Task: estimate the r²SCAN result for Ba3EuRu2O9 (P63/mmc).
Answer: electric field gradient V<sub>zz</sub> at Ru -9.39 ×10²¹ V/m², (V<sub>xx</sub> − V<sub>yy</sub>)/V<sub>zz</sub> at the Ru site 0.00, abs(C<sub>Q</sub>) for Ru 104 MHz and highest Ru NQR frequency 31.3 MHz

Task: estimate the r2SCAN+rVV10 result for C12H9O3PSe (R3c).
Answer: energy above the convex hull 379 meV/atom, crystal binding energy relative to isolated atoms 5.03 eV atom⁻¹ and D<sub>calc</sub> 1.79 g/cm^3

Q: What does r²SCAN give for SrNi<sub>2</sub>Ga<sub>2</sub> (P4/nmm, No. 129)?
A: The volume per atom is 17.6 Å3/atom.

Task: estimate the HSE result for C<sub>10</sub>H<sub>14</sub>ClMnN<sub>5</sub>O<sub>5</sub> (P-1, No. 2).
Answer: calculated energy band gap 2.57 eV

Q: What does r²SCAN give for Fe<sub>4</sub>Ir<sub>5</sub>Zn (P4/mmm, No. 123)?
A: The nearest-neighbour Fe–Ir distance is 2.57 angstrom and the nearest-neighbour Ir–Zn distance is 2.60 angstrom.

Task: estimate the r2SCAN+rVV10 result for Rb<sub>2</sub>Yb<sub>2</sub>SbP (P4mm, No. 99).
Answer: nearest-neighbour Yb–P distance 2.86 angstrom, nearest-neighbour Yb–Sb distance 3.10 angstrom, nearest-neighbour Rb–Sb distance 3.57 angstrom and nearest-neighbour Rb–P distance 3.69 angstrom

Task: estimate the r²SCAN result for Sc2Pd2Al (C2/c).
Answer: unscreened Drude ħω_p 3.24 eV, lowest principal unscreened plasma frequency 2.42 eV, lowest plasmon energy ħω_pl 12.15 eV, plasmonic quality factor −ε<sub>1</sub>/ε<sub>2</sub> at 633 nm 0.45, solar absorptivity of the opaque material 39 % and light transmittance τ<sub>v</sub> of a 10 nm layer 36 %

Task: estimate the r²SCAN result for Hf<sub>3</sub>O (R-3c, No. 167).
Answer: real permittivity ε′ at 633 nm 2.4 and imaginary permittivity ε″ at 633 nm 18

Task: estimate the r2SCAN+rVV10 result for GaSeF (Pnnm, No. 58).
Answer: elastic stiffness C11 51.3 GPa, elastic stiffness C12 16.0 GPa, elastic stiffness C13 33.1 GPa, elastic stiffness C22 49.9 GPa, elastic stiffness C23 17.6 GPa and elastic stiffness C33 109 GPa

Task: estimate the r2SCAN + spin-orbit coupling result for Lu<sub>6</sub>FeSb<sub>2</sub> (P-62m, No. 189).
Answer: MAE/V 0.59 MJ/m³ and anisotropy energy E<sub>ani</sub> 0.83 meV per magnetic atom

Task: estimate the r²SCAN result for YNbCo<sub>4</sub>B<sub>4</sub> (P4/mmm, No. 123).
Answer: mean atoms-in-molecules (AIM) basin volume for Y 13.6 Å^3, mean atoms-in-molecules (AIM) basin volume for Nb 11.9 Å^3, mean atoms-in-molecules (AIM) basin volume for Co 10.6 Å^3 and mean atoms-in-molecules (AIM) basin volume for B 9.6 Å^3

Task: estimate the r²SCAN result for Ca4Al6O12Te (I-43m).
Answer: Bader partial charge averaged over Ca sites 1.60 e, Bader partial charge averaged over Al sites 2.57 e, Bader partial charge averaged over O sites -1.69 e and Bader partial charge averaged over Te sites -1.48 e

Task: estimate the r2SCAN+rVV10 result for Sn<sub>4</sub>SbAsSe<sub>2</sub> (P2/m, No. 10).
Answer: volume per atom 26.1 Å3/atom

Task: estimate the r²SCAN result for VCrRh<sub>6</sub> (P4/mmm, No. 123).
Answer: 3d-projected electron count per V site in the occupied bands 3.7, band center ε_3d − E<sub>F</sub> of occupied V states -2.34 eV, 3d-projected electron count per Cr site in the occupied bands 4.9, band center ε_3d − E<sub>F</sub> of occupied Cr states -2.28 eV, 4d-projected electron count per Rh site in the occupied bands 8.2 and band center ε_4d − E<sub>F</sub> of occupied Rh states -3.10 eV

Task: estimate the r²SCAN result for LaIrCN (P4/nmm, No. 129).
Answer: plasma frequency 4.43 eV, Fermi-surface rms average of v<sub>F</sub> 6.30 ×10⁵ m/s, resistivity–mean free path product (ρλ) 16.3 ×10⁻¹⁶ Ω m², minimum plasma frequency 4.17 eV, ω<sub>p</sub>,max 4.55 eV and ρλ along the most favorable axis 15.2 ×10⁻¹⁶ Ω m²

Q: What does r2SCAN+rVV10 give for SrHfS<sub>3</sub> (C2/m, No. 12)?
A: The energy above the convex hull is 92 meV/atom, the crystal binding energy relative to isolated atoms is 5.60 eV atom⁻¹, the D<sub>calc</sub> is 4.99 g/cm^3 and the DFT+SOC formation energy is -2.028 eV atom⁻¹.

Task: estimate the r²SCAN result for Ti4Pd2In5 (P2/m).
Answer: Ti 3d contribution to N(E<sub>F</sub>) in states per eV per Ti atom 0.61, Pd 4d contribution to N(E<sub>F</sub>) in states per eV per Pd atom 0.16, In 5s contribution to N(E<sub>F</sub>) in states per eV per In atom 0.016 and In 5p contribution to N(E<sub>F</sub>) in states per eV per In atom 0.10

Q: What does r²SCAN give for WMnB<sub>2</sub> (Amm2, No. 38)?
A: The d<sub>NN</sub>(B–B) is 1.83 angstrom, the nearest-neighbour Mn–B distance is 2.26 angstrom and the nearest-neighbour W–B distance is 2.28 angstrom.

Q: What does r²SCAN give for LiBeSb (P63mc)?
A: The linear pressure coefficient of E<sub>g</sub> is -15.1 meV/GPa, the calculated dE_g/d ln V is 0.88 eV, the calculated dE_g^dir/d ln V is 1.91 eV and the K is 58.1 GPa.

Task: estimate the r²SCAN result for Sr2PdScO6 (P21/c).
Answer: ΔH<sub>f</sub> -2.40 eV atom⁻¹

Task: estimate the r²SCAN result for TaNbBeB (Amm2, No. 38).
Answer: unscreened Drude ħω_p 4.86 eV, lowest principal unscreened plasma frequency 3.96 eV, lowest plasmon energy ħω_pl 8.02 eV, solar absorptivity of the opaque material 47 %, light transmittance τ<sub>v</sub> of a 10 nm layer 24 % and width of the hyperbolic frequency range 0.00 eV

Task: estimate the r²SCAN result for ScAuAl2 (Cmcm).
Answer: density of states at the Fermi level 0.32 per eV per atom

Task: estimate the r2SCAN+rVV10 result for Rb<sub>7</sub>Mn<sub>12</sub>Sb<sub>12</sub> (C2/m, No. 12).
Answer: total DOS at the Fermi energy calculated with SOC 0.06 per eV per atom

Q: What does HSE give for Ac<sub>2</sub>CuUS<sub>6</sub> (C2/m, No. 12)?
A: The calculated minimum vertical gap between the valence and conduction bands is 1.79 eV.

Q: What does r²SCAN give for ZrCuAl (Imm2, No. 44)?
A: The mean atoms-in-molecules (AIM) basin volume for Zr is 15.5 Å^3, the mean atoms-in-molecules (AIM) basin volume for Cu is 21.1 Å^3 and the mean atoms-in-molecules (AIM) basin volume for Al is 13.7 Å^3.

Task: estimate the r2SCAN+rVV10 result for hexagonal Na<sub>3</sub>Bi (P6<sub>3</sub>/mmc, No. 194).
Answer: ratio of bulk modulus to shear modulus 1.52, longitudinal sound velocity 3.11 km/s, shear sound velocity 1.84 km/s, mean sound speed 2.04 km/s, characteristic Debye temperature Θ 195 K and theoretical minimum κ<sub>L</sub> 0.39 W/mK

Task: estimate the r²SCAN result for SrPt2Ga4 (Pnma).
Answer: 5d-projected electron count per Pt site in the occupied bands 9.0, band center ε_5d − E<sub>F</sub> of occupied Pt states -3.63 eV, 4s-projected electron count per Ga site in the occupied bands 1.2, band center ε_4s − E<sub>F</sub> of occupied Ga states -6.34 eV, 4p-projected electron count per Ga site in the occupied bands 2.1 and band center ε_4p − E<sub>F</sub> of occupied Ga states -3.37 eV

Task: estimate the r²SCAN result for ZrNi<sub>12</sub>B<sub>6</sub> (R-3m, No. 166).
Answer: nearest-neighbour Ni–B distance 2.01 angstrom and nearest-neighbour Zr–Ni distance 2.97 angstrom

Q: What does r2SCAN+U give for Na<sub>2</sub>FeRhO<sub>4</sub> (P2/m, No. 10)?
A: The nearest-neighbour Fe–O distance is 2.05 angstrom, the nearest-neighbour Rh–O distance is 2.07 angstrom and the nearest-neighbour Na–O distance is 2.33 angstrom.

Task: estimate the r²SCAN result for TaIr<sub>4</sub>Al<sub>5</sub> (P4/mmm, No. 123).
Answer: nearest-neighbour Ir–Al distance 2.58 angstrom and nearest-neighbour Ta–Al distance 2.85 angstrom

Task: estimate the r²SCAN result for Ca<sub>3</sub>Ni<sub>4</sub>Ga<sub>4</sub> (I-43m, No. 217).
Answer: unscreened Drude ħω_p 2.87 eV, lowest plasmon energy ħω_pl 13.24 eV, plasmonic quality factor −ε<sub>1</sub>/ε<sub>2</sub> at 633 nm 0.13, solar absorptivity of the opaque material 41 %, light transmittance τ<sub>v</sub> of a 10 nm layer 33 % and mean imaginary dielectric constant ε₂ due to interband transitions at wavelengths of 800 to 2500 nm 46

Task: estimate the r2SCAN+U result for Ag2Co2F7 (I41/amd).
Answer: total magnetic moment per atom 0.00 μB/atom